{"formula": "triclinic Ga3AlBa6Ge2Si2", "sg": "P1", "xc": "DFT-PBEsol", "density of states within about 0.4 eV of the Fermi level [states/eV per atom]": 0.498, "energy of mixing from Ba3Al2GeSi and Ba3Ga2GeSi in the C2/c structure [meV/atom]": -0.478}
{"formula": "tetragonal MoFr2OCl5", "sg": "I4mm", "case": "(100) facet, thickness t = 10.9 Å", "xc": "r²SCAN+D3(BJ)-ATM", "remark": "doubtful: it includes the strain energy of another functional's geometry", "surface energy [J/m2]": 0.16}
{"formula": "ScHfTi2Sb2", "sg": "I4mm", "case": "(100) surface, 9.9 Å film", "xc": "r²SCAN+SOC", "density of states within about 0.2 eV of the Fermi level [states/eV per atom]": 1.063}
{"formula": "tetragonal NiFeCaAs2", "sg": "I-4m2", "xc": "DFT-r2SCAN", "remark": "not the ground state", "formation energy [eV/atom]": -0.62}
{"formula": "tetragonal strontium hafnate", "case": "Ag atom occupying a Sr lattice site, 1 out of 6", "xc": "DFT-r2SCAN", "substitution energy [eV]": 8.02}
{"formula": "Ba2TiSe4", "sg": "I4/mmm", "case": "(100) surface, 4.9 Å film", "xc": "DFT-r2SCAN", "ionization potential [eV]": 4.64}
{"formula": "monoclinic Ga4AgCa", "sg": "C2/m", "xc": "DFT-PBEsol", "bulk modulus [GPa]": 63}
{"formula": "scheelite-type BaMoO4", "sg": "I41/a", "xc": "DFT-HSE06", "calculated smallest direct gap [eV]": 5.733, "observed": "optical gap 4.5 eV (scheelite, powder, ball-milled 5 h at 500 rpm, crystallite size 24 nm, UV-Vis absorption)"}
{"formula": "rhombohedral In2Ni3Se2", "sg": "R-3m", "case": "N atom occupying a Se lattice site, 1 out of 8", "xc": "optB86b-vdW", "density of states within about 0.4 eV of the Fermi level [states/eV per atom]": 0.498}
{"formula": "monoclinic SnHgAg2S3Te", "sg": "Cm", "xc": "DFT-HSE06", "calculated smallest direct gap [eV]": 0.694}
{"formula": "cubic TiS2", "sg": "Fd-3m", "case": "Cu substituting for Ti, 12.5% Cu", "xc": "DFT-HSE06", "calculated gap between filled and empty levels [eV]": 0.000}
{"formula": "tetragonal InAgMg14", "sg": "P4/mmm", "case": "neutral Mg vacancy (site 3 of 5), pure-element reservoirs, 32-atom supercell", "xc": "rVV10", "remark": "doubtful: it includes the strain energy of another functional's geometry", "formation energy [eV]": 0.63}
{"formula": "orthorhombic RbCs3Br4F4", "sg": "Amm2", "xc": "DFT-PBEsol", "volume [Å³/atom]": 29.1}
{"formula": "orthorhombic Ca2SiTeSe3", "sg": "Amm2", "xc": "DFT-HSE06", "remark": "doubtful: it includes the strain energy of another functional's geometry", "energy of mixing from Ca2SiSe4 and Ca2SiTe4 in the Cmmm structure [meV/atom]": -15.23}
{"formula": "tetragonal Ni14VGe", "sg": "P4/mmm", "xc": "BLYP", "density of states within about 0.4 eV of the Fermi level [states/eV per atom]": 1.385, "spin polarisation near the Fermi level [%]": -33.68, "largest spin moment on one atom [μB]": 0.554}
{"formula": "orthorhombic In4RuLa", "sg": "Pmma", "xc": "r²SCAN+SOC", "remark": "doubtful: it includes the strain energy of another functional's geometry", "formation energy [eV/atom]": -0.46}
{"formula": "tetragonal TcRb2CsO4", "sg": "I-42m", "xc": "DFT-PBEsol", "highest zone-centre vibration of the computed cell [cm⁻¹]": 783.6}
{"formula": "tetragonal Ni2PtRh", "sg": "P4mm", "case": "(110) facet, thickness t = 7.5 Å", "xc": "vdW-DF2", "work function [eV]": 5.12}
{"formula": "trigonal Mo3W2Nb4", "sg": "P-3m1", "case": "(11-20) facet, thickness t = 6.8 Å", "xc": "DFT-HSE06", "density of states within about 0.2 eV of the Fermi level [states/eV per atom]": 0.788}
{"formula": "trigonal ScYN2", "sg": "P-3m1", "case": "neutral N vacancy (next to 3 Sc and 3 Y), 48 atoms/cell", "xc": "HLE17", "remark": "doubtful", "net spin moment of the cell [μB]": 0.006, "largest spin moment on one atom [μB]": 0.000}
{"formula": "tetragonal Zn2SrP2", "sg": "I4/mmm", "xc": "PBEsol+U", "remark": "doubtful", "mean electronic relative permittivity": 12.16, "long-wavelength refractive index (mean over directions)": 3.487}
{"formula": "monoclinic Ni4CoO8", "sg": "C2/m", "case": "Pd atom occupying a Ni lattice site (site 3 of 3), 1 out of 8", "xc": "DFT-r2SCAN", "remark": "doubtful: two programs disagree under PBEsol", "substitution energy [eV]": 1.81}
{"formula": "tetragonal ZnZr5", "sg": "P4/mmm", "case": "(110) facet, thickness t = 4.5 Å", "xc": "HSEsol", "calculated band gap [eV]": 0.00}
{"formula": "monoclinic GaIn3Sc2N6", "sg": "C2/m", "case": "(100) facet, thickness t = 14.4 Å", "xc": "EV93", "work function [eV]": 3.46}
{"formula": "cubic CuRh2Ge", "sg": "Fm-3m", "case": "Ru atom occupying a Rh lattice site, 1 out of 16", "xc": "HISS", "remark": "doubtful", "density of states within about 0.4 eV of the Fermi level [states/eV per atom]": 0.264}
{"formula": "tetragonal Ir4LaSrGe4", "sg": "P4/mmm", "case": "As atom occupying a Ge lattice site (site 1 of 2), 1 out of 16", "xc": "DFT-PBEsol", "density of states within about 0.4 eV of the Fermi level [states/eV per atom]": 0.387}
{"formula": "trigonal V2Nb4CN5", "sg": "P3m1", "case": "neutral O in an interstitial position, pure-element reservoirs, 48-atom supercell", "xc": "DFT-HSE06", "remark": "doubtful: it includes the strain energy of another functional's geometry", "formation energy [eV]": 3.70}
{"formula": "triclinic AuCuNiPt3Co2", "sg": "P-1", "xc": "DFT-PBEsol", "mean distance from Au to its 12 nearest neighbours [Å]": 2.732}
{"formula": "cubic SnIn3", "sg": "Pm-3m", "case": "(111) facet, thickness t = 5.4 Å", "xc": "DFT-PBEsol", "remark": "doubtful", "work function [eV]": 4.09}
{"formula": "monoclinic Bi3Sb5P6Se2", "sg": "Cm", "xc": "PET-OMat-S (machine-learned potential)", "formation energy [eV/atom]": 0.04}
{"formula": "orthorhombic Si2CN4", "sg": "Aea2", "case": "Rh atom occupying a Si lattice site, 12.5% Rh doping", "xc": "DFT-HSE06", "calculated widest gap near the Fermi level [eV]": 1.555, "calculated gap between filled and empty levels [eV]": 1.352, "net spin moment of the cell [μB]": 1, "largest spin moment on one atom [μB]": 0.408}
{"formula": "zinc-blende beryllium polonide", "case": "(110) facet, thickness t = 10.3 Å", "xc": "TASK", "calculated smallest direct gap [eV]": 3.099}